Zr–O bond cleavage in Zr(OH)3-OZr(OH)3 (a cluster model of ZrO2) by HF in aqueous solution, 2 additional explicit water molecules, 1 M etchant, pathway in which the metal first binds the incoming group
functional: r2SCAN-D4/SMD//B3LYP-D4
remark: this method missed its lab check; includes the metal's uptake of water; the metal may hold too few waters; forms with a further bridge, which can be much lower, were left out
free energy of the pre-reaction complex with respect to the isolated reactants at 25 °C: -48.9 kJ mol⁻¹
G_rel of the 1st TS (forming Zr–F bond, 25 °C, zero at separated reactants): -32.3 kJ mol⁻¹
ΔG(INT1) at 25 °C relative to separated reactants (scissile bond intact, incoming non-water ligand coordinated to the metal): -98.5 kJ mol⁻¹
ΔG of TS2 vs. separated reactants (H transfer, 25 °C): -49.2 kJ mol⁻¹
G(INT2) − G(separated reactants) at 25 °C (bond intact, new non-aqua ligand on the metal): -100.0 kJ mol⁻¹
Gibbs energy ΔG of the Zr–O bond-breaking transition state TS3 at 25 °C referenced to infinitely separated reactants: -54.3 kJ mol⁻¹

NiAl in Pm-3m, In migration by the vacancy mechanism, starting from In on Ni's site and a vacancy of Ni, whose lowest pair has In moved to Al's site
functional: PBEsol on r2SCAN geometries
remark: not checked against measurements; an upper bound; activation energies built on it missed their lab check
activation energy for migration in three dimensions: 2.63 eV
highest saddle-point energy for solute jumps, relative to the most stable solute–vacancy pair: 1.20 eV

the reaction CuCl* → Cu* + Cl* on Al-terminated θ-CuAl2(001) precovered with 6.2 C2H5 per nm², 1.46 nm² cell
functional: harmonic transition-state theory on rev-vdW-DF2
remark: this method missed its lab check on clean surfaces' barriers; the surface itself rearranges; the layer has a lower arrangement that the search missed
log10 of the rate constant of the forward reaction in s⁻¹ at 200 °C: 6.6
log10 of the rate constant of the forward reaction in s⁻¹ at 300 °C: 7.6
log10 of the rate constant of the forward reaction in s⁻¹ at 400 °C: 8.4

a-InGaZnO (In:Ga:Zn = 1:3:2), Zn atom (bonded to 4 O; 3.10 Å from the defect) at interstitial H (charge -1; as H on metal; nearest metals Ga at 1.6 Å, Zn at 2.3 Å, Zn at 2.4 Å, Ga at 2.7 Å and Zn at 3.1 Å)
functional: r2SCAN
remark: such values missed their lab check; a learned potential made the glass; usually not the lowest form at this charge
C_Q(⁶⁷Zn): 20.4 MHz
ηQ: 0.85

α-cristobalite SiO2(101) with 4.9 single silanols per nm², reaction Sn-O-H* + SiH3(NiPr2) → Sn-O-SiH3* + HNiPr2 (next cycle's ligand exchange; following O-H* + SnCl4 → O-SnCl3* + HCl and then O-SnCl3* + H2O → O-SnCl2(OH)* + HCl and then O-SnCl2(OH)* + H2O → O-SnCl(OH)2* + HCl and then O-SnCl(OH)2* + H2O → O-Sn(OH)3* + HCl; the grafted Sn is bonded to one O and one OH of the surface), 1.63 nm² cell
functional: HSE06-D3(BJ)//r2SCAN+rVV10 with a ωB97M-V cluster correction
remark: r2SCAN+rVV10 missed its lab check on barriers; a barrierless path may exist; other bonds change too; the starting surface has a lower form
reverse-direction barrier height, max rise from a minimum to a saddle: 1.45 eV
largest energy rise from any state to any later state along the reaction coordinate, including product desorption: 0.88 eV

hydrogenated amorphous silicon carbonitride (SiCN:H) with 21% H (modelled as Si46N32C26H28), reaction Si-H + H2 → Si-H + H2 of one molecule with one Si-H bond, at one 1.46 Å bond picked for a low product, with the attacked Si bonded to 1 H, 2 N and 1 C, and the leaving H to 1 Si
functional: r2SCAN+rVV10
remark: barely checked against measurements; the glass is a bond-switching model; other bonds change too; this glass's gap and easiest reactions may be those of defects; probably about 0.2 eV too low, to judge by coupled cluster on molecules
barrier height ΔE‡ relative to the infinitely separated molecule and glass: 2.34 eV
activation energy Ea from the lowest-energy pre-reaction state at the bond: 2.48 eV

the reaction O2* → 2 O* on Hf/N-terminated HfN(100)
functional: RPBE//rev-vdW-DF2
remark: no saddle was found on the path
activation energy along the proposed path, from the adsorbed reactant: 0.00 eV
apparent barrier along the proposed path, referenced to the gas-phase reactant: -3.60 eV

the aqueous cleavage of the Sn-O bond of SnF3-OSi(OH)3 (a cluster model of a silicate of Sn) by H3PO4, 3 further explicit waters, etchant at 1 mol/L, a path on which the metal first binds the new group
functional: ωB97M-V/SMD//B3LYP-D4
remark: this method missed its lab check; includes the metal's uptake of water; the metal may hold too few waters; forms with a further bridge, which can be much lower, were left out
free energy of the pre-reaction complex with respect to the isolated reactants at 25 °C: -122.8 kJ mol⁻¹
G_rel of the 1st TS (forming Sn–O bond, 25 °C, zero at separated reactants): -71.7 kJ mol⁻¹
ΔG(INT1) at 25 °C relative to separated reactants (scissile bond intact, incoming non-water ligand coordinated to the metal): -134.8 kJ mol⁻¹
G(INT2) − G(separated reactants) at 25 °C (bond intact, new non-aqua ligand on the metal): -110.8 kJ mol⁻¹
Gibbs energy ΔG of the Sn–O bond-breaking transition state TS3 at 25 °C referenced to infinitely separated reactants: -76.6 kJ mol⁻¹
ΔGPC relative to isolated reactants (T = 25 °C): -124.6 kJ mol⁻¹

NH3-assisted hydrolysis of the B-O bond in BF2-OSi(OH)3 (a borosilicate glass cluster model) in aqueous solution, associative pathway, 3 additional explicit waters, etchant concentration 1 mol/L
functional: LC-ωPBE-D3(BJ)/SMD//B3LYP-D4
remark: this method missed its lab check; the change with temperature is unreliable; rough, as its top isn't a saddle
log10(k_Eyring/s⁻¹) per bond at 80 °C with 1 mol/L etchant: 0.1

an extra Co atom in amorphous ZrO2, charge +1, mean over cells
functional: PBEsol on r2SCAN geometries
remark: not checked against measurements; a learned potential made the glass
activation barrier for moving 10 Å from the ground-state site: 1.78 eV

Ru(10-10) with a terrace Cl coverage of 6.5 nm⁻², etch step *RuOCl + *Cl → RuOCl2(g) (the Ru is an adatom, and takes Cl from the terrace), periodic surface cell, 0.92 nm² in area
functional: transition-state theory on r2SCAN+rVV10
remark: not checked against measurements; r2SCAN+rVV10's magnetism here may be an artefact; the products lie above the transition state; the saddle may be that of another motion
log10 of the first-order rate constant k (s⁻¹) for crossing the barrier at 25 °C: 6.1
log10 of the first-order rate constant k (s⁻¹) for crossing the barrier at 250 °C: 9.2
log10 of the first-order rate constant k (s⁻¹) for crossing the barrier at 600 °C: 10.8

non-crystalline Ga-Zn oxide of metal composition Ga:Zn = 5:1, Ga atom (bonded to 4 O; 2.92 Å from the defect) at an O vacancy holding two H (charge 0; as two H on metals; the missing O was bonded to 3 Ga; nearest metals Ga at 1.7 Å, Ga at 1.9 Å, Ga at 2.0 Å, Ga at 3.2 Å and Zn at 3.2 Å)
functional: HSE06 on r2SCAN geometries
remark: such values missed their lab check; a learned potential made the glass; includes a lasting rearrangement of the glass
⁷¹Ga C_Q: 27.4 MHz

H-covered Si(111), reaction CH3(g) + H* → CH4(g) (abstraction by a radical) at a surface Si atom, 1.15 nm² cell
functional: rev-vdW-DF2//r2SCAN+rVV10
remark: r2SCAN+rVV10 missed its lab check on barriers
forward reaction barrier from the adsorbed state: -0.01 eV
transition state energy with respect to the isolated reactants: -0.12 eV
backward barrier from the adsorbed products: 1.29 eV
overall barrier height, largest energy difference between any state and a later, higher one, counting desorption: 0.10 eV

non-crystalline In-Zn oxide of metal composition In:Zn = 1:2, O atom (neighbours Zn at 1.86 Å (which has 4 O), In at 2.04 Å (6 O), In at 2.17 Å (5 O); 2.55 Å from the defect) at interstitial H (charge -1; as H on metal; nearest metals In at 1.9 Å, In at 2.0 Å, Zn at 2.8 Å, In at 2.9 Å and Zn at 3.1 Å)
functional: LAK on r2SCAN geometries
remark: such values missed their lab check; a learned potential made the glass; usually not the lowest form at this charge
C_Q (e²qQ/h) of ¹⁷O: 4.05 MHz
ηQ: 0.54

non-crystalline In-Ga oxide of metal composition In:Ga = 1:2, Ga atom (bonded to 6 O at 1.88 to 2.20 Å), defect-free quenched configuration #7
functional: LAK on r2SCAN geometries
remark: such values missed their lab check; a learned potential made the glass
⁷¹Ga C_Q: 14.9 MHz

OH on N(CH3)2/Mo(110) at a precoverage of 2.7 N(CH3)2/nm², slab area 1.12 × 10⁻¹⁴ cm² per cell
functional: r2SCAN+rVV10//rev-vdW-DF2
remark: the same calculation in rev-vdW-DF2 missed its lab check on clean surfaces
formation energy ΔEf with respect to gaseous H2O and H2: -1.47 eV
change in adsorbate binding energy from the clean surface (positive = weakened, negative = strengthened): 0.09 eV